Relaxed structures from a DFT study of these cases:
- an O vacancy with added NH near the interface of amorphous Al2O3 on β-Ga2O3(-201)
- an O vacancy near the interface of amorphous Al2O3 on β-Ga2O3(-201)

They can include metastable forms and reference structures, such as a clean host or a free molecule. Learned potentials proposed many of the starting structures, and made any amorphous part.

A periodic cell (Al48Ga60HNO161, charge +1, net moment 1 μB), relaxed in r2SCAN:
271
Lattice="10.5862 0 0 0.3246 10.5813 0 0 0 25.3893" pbc="T T T"
Al 0.46 9.933 0.036
Ga 5.97 8.674 0.13
Ga 3.682 6.647 0.23
Ga 7.826 0.138 0.42
Ga 9.879 2.245 0.355
Ga 1.69 4.224 0.459
O 3.38 4.846 0.826
O 5.45 6.934 0.786
O 7.607 9.068 1.035
O 0.982 2.66 1.093
O 0.4 5.508 1.075
O 4.765 9.945 1.102
O 9.59 0.462 1.18
O 3.883 1.903 1.241
O 6.205 4.013 1.162
O 8.389 6.127 1.164
O 6.652 1.428 1.26
O 2.608 7.685 1.284
O 10.488 8.485 1.309
O 1.848 10.423 1.317
O 8.808 3.381 1.401
Ga 6.458 5.874 2.023
Ga 4.343 3.751 2.09
Ga 2.079 1.59 2.235
Ga 1.04 7.178 2.248
Ga 8.691 8.015 2.186
Ga 3.214 9.267 2.166
Ga 5.069 0.782 2.419
Ga 7.27 2.889 2.482
Ga 9.381 4.938 2.479
Ga 10.843 10.102 2.634
O 4.941 5.298 3.131
O 2.764 3.199 3.165
O 7.123 7.349 3.156
O 3.318 0.373 3.298
O 5.506 2.514 3.334
O 9.896 6.706 3.259
O 7.668 4.627 3.357
O 2.073 6.02 3.428
O 4.287 8.178 3.417
O 1.49 8.82 3.407
O 0.63 1.065 3.492
O 9.26 9.435 3.457
O 6.455 10.245 3.508
O 8.327 1.756 3.596
O 10.521 3.919 3.569
Ga 3.785 6.485 3.954
Ga 5.988 8.524 4.011
Ga 10.01 2.254 4.147
Ga 1.66 4.347 4.068
Ga 7.795 0.091 4.151
Ga 9.753 6.872 5.128
Ga 3.193 0.51 5.152
Ga 5.378 2.637 5.19
Ga 7.559 4.759 5.204
Ga 1.382 8.942 5.246
O 4.893 0.95 5.72
O 9.263 5.198 5.731
O 0.847 7.268 5.745
O 7.072 3.074 5.753
O 3.064 9.424 5.756
O 4.221 3.831 5.935
O 1.491 4.476 5.934
O 6.407 5.953 5.939
O 3.664 6.596 5.863
O 8.606 8.045 5.943
O 5.86 8.701 5.896
O 7.686 0.25 5.993
O 2.061 1.704 5.961
O 9.87 2.38 5.996
O 10.793 10.155 5.977
Ga 4.851 5.372 6.93
Ga 7.051 7.48 6.948
Ga 4.099 8.339 6.935
Ga 0.504 1.122 6.975
Ga 8.106 2.015 7.005
Ga 2.678 3.24 6.964
Ga 10.289 4.131 6.981
Ga 1.899 6.22 6.95
Ga 9.232 9.577 6.974
Ga 6.254 10.47 6.966
O 9.318 0.763 7.997
O 6.551 1.429 8.007
O 0.918 2.886 7.99
O 8.734 3.556 8.017
O 3.106 5.009 7.979
O 0.352 5.643 8.009
O 5.277 7.113 7.968
O 2.53 7.763 7.96
O 7.459 9.217 7.982
O 4.717 9.877 7.982
O 1.533 0.059 8.223
O 3.715 2.182 8.205
O 5.885 4.314 8.206
O 8.079 6.418 8.211
O 10.266 8.517 8.216
Ga 3.237 0.493 8.75
Ga 5.401 2.634 8.768
Ga 7.573 4.751 8.782
Ga 9.776 6.839 8.774
Ga 1.381 8.948 8.759
Ga 9.199 0.887 9.842
Ga 0.79 3.024 9.84
Ga 2.979 5.136 9.838
Ga 5.165 7.244 9.826
Ga 7.344 9.35 9.837
O 0.292 1.353 10.431
O 2.483 3.461 10.409
O 4.665 5.581 10.431
O 6.852 7.676 10.42
O 9.031 9.794 10.418
O 3.11 0.629 10.618
O 8.053 2.085 10.639
O 5.288 2.756 10.634
O 10.22 4.208 10.638
O 9.666 6.976 10.646
O 4 8.43 10.604
O 1.25 9.075 10.624
O 6.181 10.556 10.597
O 7.47 4.878 10.657
O 1.83 6.317 10.663
Ga 1.353 0.264 11.616
Ga 6.473 1.51 11.616
Ga 3.523 2.391 11.643
Ga 8.662 3.638 11.63
Ga 2.454 7.862 11.64
Ga 10.082 8.715 11.646
Ga 4.638 9.97 11.605
Ga 5.696 4.513 11.674
Ga 0.262 5.745 11.659
Ga 7.884 6.622 11.681
O 1.971 1.799 12.648
O 10.705 10.268 12.626
O 4.716 1.151 12.694
O 6.908 3.264 12.694
O 4.133 3.932 12.653
O 9.126 5.414 12.739
O 6.327 6.043 12.703
O 8.528 8.153 12.665
O 2.868 9.599 12.656
O 7.499 0.434 12.836
O 0.683 7.523 12.775
O 5.673 8.902 12.827
O 9.664 2.613 12.924
O 1.283 4.675 12.877
O 3.457 6.844 12.939
Ga 9.204 0.878 13.307
Ga 0.819 2.993 13.412
Ga 2.977 5.138 13.407
Ga 5.16 7.256 13.446
Ga 7.359 9.331 13.402
Al 2.787 9.715 14.42
Al 4.647 1.175 14.489
Al 6.831 3.328 14.476
Al 9.158 5.529 14.533
Al 0.574 7.641 14.578
O 4.44 10.126 14.938
O 6.269 1.712 14.989
N 8.572 3.818 15.061
O 0.212 5.977 15.134
O 1.29 0.217 15.156
O 9.089 0.909 15.164
O 5.655 4.491 15.186
O 2.941 5.052 15.229
O 2.169 8.223 15.158
O 3.521 2.286 15.343
O 0.726 2.885 15.258
O 8.024 6.666 15.311
O 5.34 7.345 15.304
O 7.253 9.457 15.253
O 9.987 8.714 15.406
Al 6.435 6.028 15.871
Al 1.871 1.685 16.002
Al 7.253 0.609 16.115
Al 9.584 2.503 16.084
Al 4.089 3.862 16.081
Al 5.554 9.02 16.165
Al 10.497 10.296 16.183
Al 1.534 5.243 16.401
Al 8.457 8.26 16.426
H 9.945 5.078 16.988
Al 2.349 8.332 16.961
O 5.641 0.097 17.067
O 0.077 1.365 17.134
O 7.96 2.193 17.059
O 10.554 4.359 17.236
O 8.725 10.161 17.226
O 3.956 9.04 17.259
O 2.677 4.177 17.406
O 6.932 5.209 17.354
O 1.554 6.795 17.357
O 6.764 8.052 17.358
O 1.034 9.45 17.464
O 2.59 1.023 17.551
O 5.099 3.484 17.653
O 9.329 7.094 17.7
Al 4.088 0.132 17.926
Al 6.966 3.362 18.067
Al 1.057 0.426 18.304
Al 8.12 5.962 18.387
Al 3.828 4.109 18.721
Al 0.361 7.411 18.729
Al 7.812 0.529 18.817
O 8.481 4.261 18.934
Al 10.219 4.135 19.033
Al 6.607 8.289 19.13
O 6.635 1.903 19.168
O 4.184 5.561 19.647
O 10.74 5.751 19.606
O 2.091 7.891 19.64
O 4.369 0.443 19.668
O 7.442 6.81 19.75
O 4.904 8.353 19.71
O 7.551 9.635 19.708
O 0.493 2.866 19.845
O 9.169 0.687 19.874
O 10.293 8.577 19.926
O 1.179 0.157 19.968
O 3.49 2.937 19.994
Al 3.607 7.171 20.118
Al 5.223 2.058 20.284
Al 1.957 3.067 20.841
Al 4.404 9.72 20.812
Al 10.542 1.256 20.922
Al 1.227 9.091 20.879
Al 9.055 9.6 20.881
O 5.821 3.714 20.962
Al 5.031 5.29 21.344
Al 0.336 5.831 21.358
Al 7.98 6.494 21.424
O 1.665 4.652 21.693
O 9.24 5.227 21.831
O 4.091 6.852 21.797
O 2.913 9.42 21.783
O 8.646 8.028 21.938
O 10.599 10.231 21.926
O 5.396 1.466 21.977
O 1.574 1.816 21.962
O 0.909 7.342 22.026
O 6.404 6.223 22.098
O 5.552 9.307 22.081
O 9.502 2.204 22.23
O 8.146 10.556 22.309
Al 6.163 0.06 22.752
Al 5.611 3.124 22.77
O 4.287 4.39 22.758
Al 5.481 7.636 22.838
Al 8.893 3.723 22.907
Al 9.256 0.644 23.227
Al 2.656 4.747 23.195
O 7.195 3.694 23.492
Al 3.105 9.404 23.575
Al 1.74 1.71 23.692
Al 8.628 8.277 23.694
Al 0.985 7.369 23.764
O 6.918 7.955 23.998
O 3.06 0.526 24.107
O 2.065 3.394 24.166
O 2.201 6.128 24.223
O 9.868 7.026 24.246
O 4.269 8.151 24.191
O 1.528 8.952 24.276
O 0.236 1.02 24.361
O 5.275 2.411 24.412
O 9.761 4.139 24.406
O 9.412 9.72 24.404
O 6.205 10.49 24.505
O 8.263 1.662 24.673
Al 4.495 0.964 25.152
Al 6.823 2.874 25.155
Al 9.584 5.643 25.304

A periodic cell (Al48Ga60HNO161, charge +1, net moment 1 μB), relaxed in r2SCAN:
271
Lattice="10.5862 0 0 0.3246 10.5813 0 0 0 25.3893" pbc="T T T"
Al 0.452 9.908 0.033
Ga 5.968 8.658 0.14
Ga 3.676 6.639 0.23
Ga 9.874 2.237 0.348
Ga 7.825 0.125 0.431
Ga 1.685 4.224 0.424
O 3.375 4.837 0.811
O 5.446 6.924 0.796
O 7.603 9.056 1.04
O 0.989 2.654 1.068
O 0.392 5.496 1.067
O 4.758 9.938 1.107
O 9.586 0.453 1.178
O 3.875 1.895 1.243
O 6.2 4.002 1.162
O 8.382 6.116 1.167
O 6.65 1.419 1.263
O 2.605 7.68 1.282
O 10.484 8.477 1.309
O 1.843 10.414 1.312
O 8.809 3.371 1.406
Ga 6.46 5.868 2.03
Ga 4.337 3.75 2.086
Ga 2.077 1.593 2.228
Ga 1.037 7.174 2.245
Ga 8.692 8.01 2.193
Ga 3.207 9.264 2.172
Ga 5.064 0.784 2.428
Ga 7.269 2.887 2.485
Ga 9.383 4.935 2.479
Ga 10.843 10.105 2.631
O 4.936 5.297 3.13
O 2.762 3.201 3.163
O 7.123 7.349 3.165
O 3.315 0.377 3.301
O 5.505 2.517 3.335
O 9.896 6.708 3.258
O 7.666 4.63 3.357
O 2.073 6.024 3.426
O 4.288 8.181 3.417
O 1.492 8.826 3.407
O 0.629 1.071 3.486
O 9.261 9.438 3.458
O 6.458 10.248 3.51
O 8.328 1.758 3.6
O 10.524 3.921 3.568
Ga 3.784 6.489 3.956
Ga 5.988 8.528 4.016
Ga 1.661 4.351 4.068
Ga 7.796 0.094 4.157
Ga 10.011 2.258 4.15
Ga 9.757 6.895 5.129
Ga 3.196 0.534 5.155
Ga 5.382 2.659 5.192
Ga 7.562 4.781 5.204
Ga 1.384 8.967 5.247
O 4.897 0.972 5.721
O 9.267 5.22 5.727
O 0.85 7.293 5.743
O 7.077 3.095 5.753
O 3.068 9.448 5.756
O 4.229 3.856 5.935
O 1.496 4.499 5.933
O 6.413 5.979 5.938
O 3.667 6.618 5.863
O 8.613 8.072 5.946
O 5.865 8.724 5.898
O 7.692 0.275 5.997
O 2.067 1.731 5.963
O 9.877 2.404 5.998
O 10.799 10.184 5.981
Ga 4.858 5.398 6.933
Ga 1.907 6.249 6.949
Ga 4.105 8.368 6.935
Ga 0.51 1.152 6.982
Ga 8.113 2.044 7.009
Ga 2.686 3.269 6.967
Ga 10.297 4.159 6.98
Ga 7.058 7.507 6.95
Ga 9.238 9.607 6.981
Ga 6.261 10.5 6.972
O 9.327 0.801 8.006
O 6.558 1.462 8.013
O 0.929 2.92 7.994
O 8.742 3.586 8.017
O 3.115 5.041 7.979
O 0.358 5.674 8.005
O 5.284 7.143 7.966
O 2.535 7.795 7.959
O 7.467 9.251 7.986
O 4.724 9.908 7.986
O 1.544 0.094 8.228
O 3.728 2.216 8.21
O 5.896 4.345 8.209
O 8.088 6.448 8.211
O 10.276 8.55 8.219
Ga 3.248 0.53 8.754
Ga 5.412 2.668 8.781
Ga 7.585 4.782 8.788
Ga 9.786 6.871 8.774
Ga 1.39 8.983 8.761
Ga 0.808 3.077 9.845
Ga 2.993 5.187 9.839
Ga 5.179 7.292 9.822
Ga 7.358 9.407 9.841
Ga 9.21 0.949 9.854
O 0.308 1.409 10.436
O 2.502 3.512 10.416
O 4.677 5.63 10.431
O 6.865 7.73 10.414
O 9.044 9.853 10.419
O 5.879 0.041 10.602
O 3.13 0.683 10.622
O 5.306 2.815 10.649
O 10.233 4.26 10.638
O 1.836 6.375 10.64
O 9.678 7.026 10.643
O 4.017 8.481 10.603
O 1.263 9.133 10.627
O 8.069 2.147 10.664
O 7.485 4.926 10.659
Ga 1.368 0.322 11.623
Ga 6.492 1.571 11.642
Ga 2.463 7.912 11.631
Ga 10.098 8.782 11.648
Ga 4.654 10.03 11.596
Ga 3.545 2.455 11.66
Ga 8.679 3.703 11.654
Ga 5.711 4.569 11.681
Ga 0.278 5.799 11.653
Ga 7.905 6.677 11.671
O 8.542 8.217 12.647
O 10.717 10.34 12.634
O 4.746 1.222 12.709
O 1.997 1.85 12.656
O 6.918 3.347 12.734
O 4.154 3.994 12.687
O 9.141 5.47 12.739
O 6.345 6.106 12.686
O 2.891 9.653 12.655
O 0.702 7.578 12.761
O 5.692 8.975 12.813
O 7.521 0.504 12.863
O 1.304 4.726 12.863
O 3.462 6.886 12.921
O 9.684 2.684 12.95
Ga 9.225 0.951 13.351
Ga 0.847 3.048 13.416
Ga 2.98 5.194 13.445
Ga 5.167 7.318 13.388
Ga 7.381 9.39 13.397
Al 2.827 9.77 14.416
Al 4.694 1.267 14.504
Al 6.831 3.457 14.521
Al 9.184 5.611 14.536
Al 0.615 7.681 14.562
O 4.468 10.218 14.943
O 6.303 1.819 15.029
N 8.586 3.906 15.096
O 0.229 6.03 15.115
O 2.212 8.264 15.132
O 1.344 0.27 15.173
O 9.13 0.999 15.206
O 8.068 6.819 15.239
O 5.315 7.478 15.229
O 7.28 9.535 15.248
O 0.816 2.938 15.259
O 5.71 4.67 15.307
O 2.902 5.091 15.261
O 3.595 2.366 15.394
O 10.051 8.804 15.361
Al 6.486 6.339 15.945
Al 1.943 1.738 16.03
Al 7.337 0.698 16.111
Al 4.121 3.984 16.102
Al 5.56 9.112 16.111
Al 10.581 10.371 16.143
Al 9.71 2.689 16.209
Al 1.4 5.166 16.434
Al 8.536 8.344 16.385
H 7.9 4.753 16.621
Al 2.395 8.294 16.922
O 5.678 0.103 17.09
O 8.004 2.222 17.119
O 0.14 1.354 17.151
O 10.511 4.178 17.219
O 7.358 5.31 17.219
O 3.981 9.043 17.244
O 8.727 10.158 17.222
O 1.566 6.774 17.347
O 6.693 7.927 17.265
O 2.763 4.178 17.428
O 1.075 9.413 17.474
O 2.643 1.025 17.569
O 9.383 7.282 17.676
O 5.278 3.611 17.766
Al 4.119 0.106 17.94
Al 1.113 0.401 18.307
Al 7.031 3.193 18.287
Al 8.552 5.933 18.501
Al 0.395 7.529 18.645
Al 7.8 0.386 18.826
Al 3.889 4.079 18.757
Al 10.22 3.982 18.932
O 8.459 4.141 19.021
Al 6.611 8.143 19.076
O 6.623 1.739 19.245
O 10.481 5.743 19.505
O 4.356 0.373 19.691
O 4.188 5.526 19.689
O 7.506 6.695 19.694
O 2.082 7.84 19.653
O 4.918 8.259 19.711
O 7.552 9.489 19.676
O 9.136 0.613 19.898
O 0.491 2.792 19.851
O 10.304 8.559 19.941
O 1.172 0.117 19.973
O 3.496 2.876 19.99
Al 3.588 7.119 20.151
Al 5.189 1.978 20.322
Al 1.953 3.015 20.827
Al 4.413 9.635 20.809
Al 10.525 1.208 20.921
Al 1.223 9.056 20.896
Al 9.049 9.54 20.893
O 5.816 3.65 20.958
Al 0.273 5.804 21.274
Al 5.026 5.238 21.352
Al 7.966 6.445 21.412
O 1.64 4.644 21.605
O 9.217 5.189 21.838
O 4.064 6.8 21.834
O 2.913 9.364 21.783
O 8.631 7.978 21.933
O 10.596 10.191 21.941
O 5.37 1.413 22.009
O 1.571 1.781 21.964
O 0.876 7.286 21.997
O 6.387 6.195 22.073
O 5.55 9.252 22.087
O 9.485 2.165 22.227
O 8.132 10.501 22.31
O 4.256 4.331 22.735
Al 6.152 0.008 22.764
Al 5.592 3.076 22.782
Al 8.876 3.685 22.906
Al 5.467 7.593 22.852
Al 2.621 4.742 23.138
Al 9.244 0.61 23.229
O 7.175 3.664 23.491
Al 3.09 9.373 23.581
Al 1.729 1.69 23.693
Al 0.959 7.331 23.737
Al 8.612 8.247 23.692
O 6.905 7.915 24.003
O 3.044 0.496 24.112
O 2.035 3.392 24.125
O 2.173 6.097 24.203
O 9.849 6.999 24.241
O 4.254 8.12 24.201
O 1.506 8.915 24.261
O 0.225 0.995 24.359
O 5.26 2.381 24.425
O 9.741 4.107 24.409
O 9.398 9.691 24.406
O 6.19 10.456 24.512
O 8.25 1.639 24.671
Al 4.479 0.932 25.162
Al 6.808 2.848 25.163
Al 9.569 5.618 25.303

A periodic cell (Al48Ga60HNO161, charge +2), relaxed in r2SCAN:
271
Lattice="10.5862 0 0 0.3246 10.5813 0 0 0 25.3893" pbc="T T T"
Al 0.471 9.906 0.036
Ga 5.98 8.654 0.129
Ga 3.689 6.634 0.234
Ga 7.832 0.123 0.428
Ga 9.883 2.233 0.355
Ga 1.695 4.214 0.447
O 3.383 4.836 0.827
O 5.455 6.924 0.798
O 7.61 9.054 1.039
O 0.985 2.653 1.09
O 0.405 5.495 1.076
O 4.769 9.938 1.102
O 9.593 0.452 1.182
O 3.885 1.896 1.238
O 6.204 4.002 1.159
O 8.393 6.117 1.161
O 6.656 1.419 1.261
O 2.614 7.677 1.283
O 10.493 8.476 1.31
O 1.852 10.414 1.315
O 8.809 3.373 1.4
Ga 6.463 5.866 2.028
Ga 4.344 3.746 2.089
Ga 2.081 1.588 2.231
Ga 1.041 7.174 2.243
Ga 8.695 8.008 2.188
Ga 3.215 9.264 2.163
Ga 5.067 0.783 2.421
Ga 7.27 2.887 2.478
Ga 9.383 4.935 2.476
Ga 10.844 10.102 2.632
O 4.939 5.296 3.139
O 2.764 3.197 3.171
O 7.125 7.348 3.167
O 3.316 0.376 3.299
O 5.504 2.517 3.331
O 7.663 4.632 3.35
O 9.893 6.708 3.257
O 2.067 6.026 3.433
O 4.282 8.185 3.42
O 1.488 8.822 3.409
O 0.631 1.065 3.496
O 9.261 9.437 3.462
O 6.453 10.252 3.513
O 8.323 1.764 3.603
O 10.515 3.924 3.575
Ga 3.78 6.491 3.946
Ga 5.985 8.53 4.004
Ga 7.794 0.096 4.148
Ga 10.009 2.257 4.145
Ga 1.656 4.351 4.064
Ga 3.174 0.539 5.146
Ga 9.733 6.901 5.118
Ga 5.359 2.668 5.18
Ga 7.539 4.79 5.19
Ga 1.363 8.969 5.241
O 4.869 0.987 5.729
O 9.237 5.233 5.737
O 7.049 3.111 5.76
O 0.818 7.303 5.759
O 3.038 9.462 5.77
O 4.199 3.86 5.927
O 1.467 4.505 5.934
O 6.388 5.985 5.931
O 3.64 6.628 5.861
O 8.59 8.081 5.937
O 5.839 8.735 5.892
O 7.67 0.286 5.992
O 2.042 1.732 5.965
O 9.852 2.41 5.997
O 10.778 10.187 5.981
Ga 4.823 5.409 6.911
Ga 1.877 6.252 6.944
Ga 7.027 7.52 6.928
Ga 4.078 8.374 6.928
Ga 0.485 1.154 6.973
Ga 8.089 2.05 6.997
Ga 2.657 3.274 6.955
Ga 10.27 4.163 6.97
Ga 9.213 9.614 6.965
Ga 6.235 10.508 6.958
O 9.299 0.807 8.003
O 6.539 1.466 8.024
O 0.894 2.922 7.993
O 8.715 3.592 8.03
O 3.079 5.045 7.973
O 0.331 5.669 8.026
O 5.254 7.152 7.958
O 2.51 7.794 7.973
O 7.44 9.262 7.972
O 4.702 9.911 7.994
O 1.505 0.104 8.246
O 3.684 2.224 8.213
O 5.846 4.358 8.196
O 8.051 6.473 8.201
O 10.242 8.568 8.222
Ga 3.217 0.531 8.745
Ga 7.537 4.804 8.734
Ga 9.752 6.885 8.75
Ga 5.373 2.675 8.751
Ga 1.361 8.986 8.758
Ga 9.186 0.937 9.84
Ga 0.776 3.064 9.832
Ga 2.947 5.194 9.822
Ga 5.13 7.308 9.806
Ga 7.316 9.417 9.813
O 2.454 3.526 10.417
O 4.624 5.65 10.424
O 6.813 7.751 10.408
O 8.996 9.856 10.421
O 0.261 1.415 10.458
O 5.841 0.038 10.607
O 3.081 0.691 10.625
O 5.265 2.812 10.625
O 7.424 4.952 10.614
O 9.643 7.027 10.627
O 3.969 8.49 10.606
O 1.213 9.132 10.637
O 8.099 2.131 10.738
O 10.218 4.195 10.737
O 1.804 6.37 10.675
Ga 1.329 0.316 11.608
Ga 6.446 1.575 11.61
Ga 3.494 2.453 11.637
Ga 8.574 3.769 11.602
Ga 0.237 5.809 11.644
Ga 7.848 6.705 11.645
Ga 2.432 7.915 11.644
Ga 10.054 8.785 11.634
Ga 4.611 10.028 11.598
Ga 5.64 4.583 11.657
O 1.891 1.883 12.631
O 10.655 10.396 12.62
O 4.676 1.204 12.697
O 6.858 3.332 12.664
O 4.089 3.997 12.651
O 9.086 5.495 12.683
O 6.305 6.101 12.671
O 8.507 8.22 12.652
O 2.831 9.657 12.657
O 0.644 7.594 12.782
O 5.646 8.956 12.821
O 7.475 0.515 12.853
O 1.239 4.775 12.932
O 3.435 6.906 12.961
Ga 9.157 0.93 13.401
O 9.45 2.916 13.363
Ga 5.153 7.302 13.441
Ga 7.332 9.396 13.367
Ga 0.858 3.09 13.484
Ga 2.961 5.205 13.452
Al 6.856 3.31 14.444
Al 2.778 9.726 14.421
Al 4.652 1.178 14.493
Al 9.176 5.501 14.465
Al 0.55 7.665 14.58
N 8.803 3.594 14.658
O 4.435 10.124 14.927
O 6.281 1.714 14.958
O 1.303 0.247 15.158
O 9.108 0.911 15.22
O 5.716 4.484 15.187
O 10.743 6.015 15.17
O 2.148 8.233 15.153
O 7.256 9.48 15.228
O 0.842 2.936 15.299
O 2.913 5.043 15.268
O 8.037 6.582 15.287
O 5.361 7.358 15.299
O 3.552 2.284 15.358
O 9.973 8.741 15.435
Al 6.445 6.033 15.881
Al 1.924 1.688 16.039
Al 7.285 0.708 16.135
Al 4.093 3.867 16.094
Al 5.538 9.043 16.149
Al 9.709 2.677 16.227
Al 10.561 10.339 16.175
Al 8.373 8.427 16.357
Al 1.41 5.095 16.451
O 7.963 2.363 16.928
H 9.847 6.603 16.856
Al 2.354 8.293 16.949
O 5.629 0.114 17.029
O 0.11 1.353 17.153
O 10.456 4.19 17.192
O 6.797 8.073 17.335
O 3.964 9.014 17.253
O 8.674 10.207 17.255
O 2.667 4.123 17.428
O 6.952 5.211 17.362
O 1.524 6.751 17.36
O 1.072 9.448 17.453
O 2.62 1.007 17.572
O 9.38 7.044 17.599
O 5.112 3.486 17.653
Al 4.106 0.108 17.933
Al 6.973 3.356 18.07
Al 1.086 0.409 18.324
Al 8.189 5.835 18.392
Al 3.83 4.067 18.732
Al 0.539 7.351 18.842
Al 7.807 0.447 18.886
Al 10.237 4.048 18.943
O 8.472 4.183 18.997
O 6.659 1.847 19.118
Al 6.641 8.231 19.125
O 10.741 5.691 19.581
O 4.407 0.391 19.669
O 4.209 5.516 19.654
O 7.576 6.797 19.7
O 2.146 7.844 19.657
O 4.945 8.296 19.711
O 7.568 9.566 19.745
O 9.188 0.627 19.894
O 0.503 2.815 19.851
O 10.332 8.522 19.919
O 1.202 0.113 19.981
O 3.512 2.881 19.995
Al 3.657 7.121 20.144
Al 5.251 2.014 20.277
Al 1.973 3.013 20.837
Al 4.441 9.674 20.818
Al 10.557 1.226 20.936
O 5.85 3.662 20.944
Al 1.255 9.072 20.913
Al 9.089 9.545 20.913
Al 5.065 5.236 21.343
Al 0.354 5.753 21.352
Al 8.032 6.46 21.408
O 1.7 4.605 21.679
O 9.264 5.184 21.834
O 4.117 6.799 21.817
O 2.944 9.373 21.784
O 8.681 7.991 21.946
O 10.625 10.181 21.935
O 5.43 1.419 21.966
O 1.586 1.772 21.968
O 6.439 6.204 22.038
O 0.926 7.28 22.007
O 5.583 9.261 22.082
O 9.514 2.163 22.235
O 8.17 10.514 22.316
O 4.318 4.343 22.749
Al 6.187 0.018 22.759
Al 5.634 3.074 22.766
Al 5.51 7.593 22.84
Al 8.905 3.683 22.911
Al 9.269 0.613 23.243
Al 2.686 4.712 23.188
O 7.206 3.667 23.488
Al 3.122 9.371 23.584
Al 1.754 1.68 23.7
Al 8.645 8.242 23.706
Al 1 7.329 23.751
O 6.936 7.905 24.001
O 3.073 0.493 24.108
O 2.084 3.366 24.163
O 2.217 6.093 24.215
O 9.886 6.993 24.243
O 4.289 8.12 24.192
O 1.537 8.916 24.267
O 0.247 0.99 24.364
O 5.291 2.37 24.406
O 9.774 4.107 24.41
O 9.423 9.69 24.411
O 6.217 10.452 24.508
O 8.27 1.638 24.672
Al 4.504 0.933 25.159
Al 6.827 2.854 25.159
Al 9.588 5.616 25.305
